DFT results

Crystal  Space group  Case  Theory  Remark  Work function [eV]
tetragonal RuAl2  I4/mmm  (001) facet, 4.2 Å film  DFT-PBEsol  -  3.46
orthorhombic MgYRh  Pnma  (001) facet, 12.7 Å film  hybrid DFT (HSE06)  -  3.07
tetragonal Hf2CN  P4/nmm  (110) facet, 6.8 Å film  r2SCAN+SOC  -  2.78
Pt2Sn  I4/mmm  (100) surface, 7.8 Å film  DFT-PBEsol  -  4.82
tetragonal Mg3HfNi4  P4/mmm  (110) facet, 8.7 Å film  GAM  -  3.78
cubic AuSb  Fm-3m  (110) facet, 4.0 Å film  hybrid DFT (HSE06)  -  4.33
AuCd-type MoPt  -  (110) facet, 7.0 Å film  hybrid DFT (HSE06)  -  4.55
monoclinic SrCaAg  C2/m  (110) facet, 8.1 Å film  HISS  -  2.52
rhombohedral La2GaTe  R-3m  (11-20) facet, 10.8 Å film  hybrid DFT (HSE06)  -  2.62
monoclinic TaSn2S2Se4  C2/m  2D form, 1 layer  r2SCAN+D3(BJ)  -  5.40
Cd2SeTe  P4/nmm  (100) surface, 6.2 Å film  DFT-PBEsol  -  4.87
trigonal Ir2Co3Ag  P3m1  (11-20) facet, 4.0 Å film  DFT (r2SCAN)  -  4.49
Zr5NbC5  C2/m  (100) surface, 14.7 Å film  vdW-DF3-opt2  -  3.70
TiRuFeAl  F-43m  (110) surface, 6.3 Å film  DFT (r2SCAN)  doubtful  4.66
NbRhAl2  -  (110)-oriented slab, about 8 Å thick (on the ordered crystal's own axes), with Co for the outermost Al  HISS  doubtful: the result may owe much to the strain of another method's geometry  3.95
monoclinic Li8Pb3  C2/m  (110) facet, 12.1 Å film  hybrid DFT (HSE06)  -  3.38
orthorhombic MgPdGa  Pnma  (010) facet, 6.3 Å film  r2SCAN+SOC  -  4.09
cubic Nb3Ga2C  P4_132  (001) facet, 3.5 Å film  DFT-PBEsol  -  3.92
orthorhombic Ag2Te3  Immm  (001) facet, 14.9 Å film  DFT (r2SCAN)  -  5.12
Ba2Zn  -  (110) film, about 12 Å thick  DFT (LDA)  -  2.67
tetragonal Ti4Mo  I4/m  (110) facet, 10.1 Å film  hybrid DFT (HSE06)  -  3.44
tetragonal Sr2CaMg3  P4/mmm  (110) facet, 11.5 Å film  TASK  -  2.51
Ni4CuAl3  P4/mmm  (110) surface, 10.2 Å film  hybrid DFT (HSE06)  -  4.78
LaRhGa  P4/nmm  (100) surface, 6.4 Å film  mBEEF  -  3.17
orthorhombic SrIn2Bi  Pmmn  (100) facet, 4.9 Å film  hybrid DFT (HSE06)  -  3.94
tetragonal Sc3Zn2Ga  P4/mmm  (110) facet, 4.7 Å film  HSEsol  -  3.81
MgCu3Zn2  -  (10-10)-oriented slab, about 11 Å thick, with Ni for the outermost Cu  DFT-PBEsol  -  4.34
Ba3Ga2Si4  C2/m  (110) surface, 7.9 Å film  DFT-PBEsol  -  3.29
NbMo2SSe5  -  neutral Nb-on-Mo antisite (next to 6 Se) in a sheet, 27-atom cell  DFT-PBEsol  doubtful  5.49
rhombohedral Y4RuCu2Zn  R-3m  (11-20) facet, 4.9 Å film  hybrid DFT (HSE06)  -  2.92
Hf4O  -  (010)-oriented slab, about 14 Å thick, with Ti for the outermost Hf  HSE12s  doubtful: this k-mesh is coarse for a metal  2.94
TaRhP  Pnma  (010) surface, 5.6 Å film  rev-vdW-DF2  -  4.91